When La3SCl3 (Pm-3m) is calculated with DFT-r2SCAN, the least plasma energy over polarisations is 4.85 eV, the ratio of the second-greatest to the greatest of the three principal plasma energies is 1, the share of sunlight that a flat surface absorbs is 40 %, the transmittance of daylight through a film 10 nm thick is 63 %, the plasmonic quality −ε1/ε2 at 633 nm is 0.66 and the reflectance at 633 nm is 46 %.
We ran DFT-r2SCAN on Sc3AlO (Pm-3m) and found that its least plasma energy over polarisations is 3.72 eV, its ratio of the second-greatest to the greatest of the three principal plasma energies is 1, its share of sunlight that a flat surface absorbs is 48 %, its transmittance of daylight through a film 10 nm thick is 18 %, its plasmonic quality −ε1/ε2 at 633 nm is 0.00 and its reflectance at 633 nm is 57 %.
We ran DFT-r2SCAN on YPtGa (Pnma) (wavelength: 633, thickness: 10) and found that its least plasma energy over polarisations is 3.40 eV, its ratio of the second-greatest to the greatest of the three principal plasma energies is 0.98, its reflectance at 633 nm is 53 %, its plasmonic quality −ε1/ε2 at 633 nm is 0.17, its lightness L* is 74 and its redness a* is 3.
We ran DFT-PBEsol on SrY2O2 (I4/mmm) (wavelength: 1550, thickness: 10) and found that its least plasma energy over polarisations is 1.33 eV, its ratio of the second-greatest to the greatest of the three principal plasma energies is 1, its width of the clear window above the lowest plasmon is 0.00 eV, its reflectance at 1550 nm is 66 %, its plasmonic quality −ε1/ε2 at 1550 nm is 2.05 and its lightness L* is 62.
We ran DFT-PBEsol on Ti3GaC4 (Pm-3m) (wavelength: 532, thickness: 10) and found that its least plasma energy over polarisations is 4.96 eV, its ratio of the second-greatest to the greatest of the three principal plasma energies is 1, its reflectance at 532 nm is 58 %, its plasmonic quality −ε1/ε2 at 532 nm is 0.08, its lightness L* is 80 and its redness a* is -3.
When BaCdBi2 (I4/mmm) is calculated with r2SCAN+rVV10, the least plasma energy over polarisations is 0.52 eV and the ratio of the second-greatest to the greatest of the three principal plasma energies is 1.
We ran r2SCAN+rVV10 on Sc5GeTe5 (C2/m) and found that its least plasma energy over polarisations is 2.35 eV, its ratio of the second-greatest to the greatest of the three principal plasma energies is 0.89, its share of sunlight that a flat surface absorbs is 63 %, its transmittance of daylight through a film 10 nm thick is 35 %, its plasmonic quality −ε1/ε2 at 633 nm is 0.00 and its reflectance at 633 nm is 38 %.
We ran DFT-r2SCAN on MnFeCo6 (Amm2) (wavelength: 633, thickness: 10) and found that its least plasma energy over polarisations is 6.44 eV and its ratio of the second-greatest to the greatest of the three principal plasma energies is 1.
When Bi4Sb3Te (P-3m1) (wavelength: 633, thickness: 10) is calculated with r2SCAN+rVV10, the least plasma energy over polarisations is 0.96 eV, the ratio of the second-greatest to the greatest of the three principal plasma energies is 1, the reflectance at 633 nm is 70 %, the plasmonic quality −ε1/ε2 at 633 nm is 0.12, the lightness L* is 89 and the redness a* is -2.
We ran DFT-r2SCAN on Sc2S (Pnma) (wavelength: 633, thickness: 10) and found that its least plasma energy over polarisations is 0.90 eV, its ratio of the second-greatest to the greatest of the three principal plasma energies is 0.41, its reflectance at 633 nm is 47 %, its plasmonic quality −ε1/ε2 at 633 nm is 0.00, its lightness L* is 73 and its redness a* is -2.
When PbY2O2 (I4/mmm) is calculated with r2SCAN+rVV10, the least plasma energy over polarisations is 0.56 eV, the ratio of the second-greatest to the greatest of the three principal plasma energies is 1, the share of sunlight that a flat surface absorbs is 44 %, the transmittance of daylight through a film 10 nm thick is 94 %, the plasmonic quality −ε1/ε2 at 633 nm is 0.00 and the reflectance at 633 nm is 66 %.
When Ti5In2Sb (I4/mcm) (wavelength: 633, thickness: 10) is calculated with DFT-r2SCAN, the least plasma energy over polarisations is 1.36 eV, the ratio of the second-greatest to the greatest of the three principal plasma energies is 0.61, the reflectance at 633 nm is 53 %, the plasmonic quality −ε1/ε2 at 633 nm is 0.00, the lightness L* is 76 and the redness a* is 2.
We ran r2SCAN+rVV10 on Y2GeO2 (I4/mmm) and found that its least plasma energy over polarisations is 0.85 eV, its ratio of the second-greatest to the greatest of the three principal plasma energies is 1, its share of sunlight that a flat surface absorbs is 44 %, its transmittance of daylight through a film 10 nm thick is 96 %, its plasmonic quality −ε1/ε2 at 633 nm is 1.42 and its reflectance at 633 nm is 66 %.
We ran r2SCAN+rVV10 on KBaAg2Te4 (I4mm) and found that its least plasma energy over polarisations is 0.12 eV, its ratio of the second-greatest to the greatest of the three principal plasma energies is 1, its share of sunlight that a flat surface absorbs is 51 %, its transmittance of daylight through a film 10 nm thick is 87 %, its plasmonic quality −ε1/ε2 at 633 nm is 0.00 and its reflectance at 633 nm is 45 %.
We ran r2SCAN+rVV10 on Ba4SnSb (I4_1/amd) and found that its least plasma energy over polarisations is 1.83 eV, its ratio of the second-greatest to the greatest of the three principal plasma energies is 1, its share of sunlight that a flat surface absorbs is 68 %, its transmittance of daylight through a film 200 nm thick is 0.00 %, its plasmonic quality −ε1/ε2 at 555 nm is 0.00 and its reflectance at 555 nm is 34 %.
We ran DFT-r2SCAN on NaWO3 (Pm-3m) and found that its least plasma energy over polarisations is 5.40 eV, its ratio of the second-greatest to the greatest of the three principal plasma energies is 1, its share of sunlight that a flat surface absorbs is 23 %, its transmittance of daylight through a film 10 nm thick is 95 %, its plasmonic quality −ε1/ε2 at 633 nm is 8.72 and its reflectance at 633 nm is 91 %.
We ran DFT-PBEsol on MnP-type NiSi (Pnma) (wavelength: 555, thickness: 10) and found that its least plasma energy over polarisations is 4.88 eV, its ratio of the second-greatest to the greatest of the three principal plasma energies is 0.97, its reflectance at 555 nm is 54 %, its plasmonic quality −ε1/ε2 at 555 nm is 0.00, its lightness L* is 78 and its redness a* is -3.
When orthorhombic Ti3Sn (wavelength: 633, thickness: 10) is calculated with DFT-PBEsol, the least plasma energy over polarisations is 2.02 eV, the ratio of the second-greatest to the greatest of the three principal plasma energies is 0.73, the reflectance at 633 nm is 53 %, the plasmonic quality −ε1/ε2 at 633 nm is 0.00, the lightness L* is 78 and the redness a* is -1.
We ran DFT-r2SCAN on In2Sb2Te5 (P-3m1) and found that its least plasma energy over polarisations is 2.42 eV, its ratio of the second-greatest to the greatest of the three principal plasma energies is 1 and its mean ε2 of the transitions between bands from 800 to 2500 nm is 36.5.
When 2H-TaSe2 (P6_3/mmc) is calculated with DFT-r2SCAN, the least plasma energy over polarisations is 1.06 eV, the ratio of the second-greatest to the greatest of the three principal plasma energies is 1, the share of sunlight that a flat surface absorbs is 70 %, the transmittance of daylight through a film 10 nm thick is 65 %, the plasmonic quality −ε1/ε2 at 633 nm is 0.00 and the reflectance at 633 nm is 23 %.
We ran DFT-PBEsol on Ca2Au3Ga2 (Cmcm) (wavelength: 555, thickness: 200) and found that its least plasma energy over polarisations is 3.56 eV, its ratio of the second-greatest to the greatest of the three principal plasma energies is 0.81, its reflectance at 555 nm is 57 %, its plasmonic quality −ε1/ε2 at 555 nm is 0.44, its lightness L* is 79.9 and its redness a* is 1.
When half-Heusler MgNiSb (F-43m) (wavelength: 555, thickness: 200) is calculated with DFT-PBEsol, the least plasma energy over polarisations is 5.90 eV, the ratio of the second-greatest to the greatest of the three principal plasma energies is 1, the reflectance at 555 nm is 22 %, the plasmonic quality −ε1/ε2 at 555 nm is 0.00, the lightness L* is 56.9 and the redness a* is 12.
When Ti4N5 (I4/m) (wavelength: 633, thickness: 10) is calculated with DFT-r2SCAN, the least plasma energy over polarisations is 3.44 eV, the ratio of the second-greatest to the greatest of the three principal plasma energies is 0.90, the width of the clear window above the lowest plasmon is 0.00 eV, the reflectance at 633 nm is 39 %, the plasmonic quality −ε1/ε2 at 633 nm is 0.00 and the lightness L* is 69.
We ran DFT-r2SCAN on Hf2GeAs3 (P-4m2) (wavelength: 633, thickness: 10) and found that its least plasma energy over polarisations is 2.26 eV, its ratio of the second-greatest to the greatest of the three principal plasma energies is 1, its reflectance at 633 nm is 45 %, its plasmonic quality −ε1/ε2 at 633 nm is 0.00, its lightness L* is 74 and its redness a* is -2.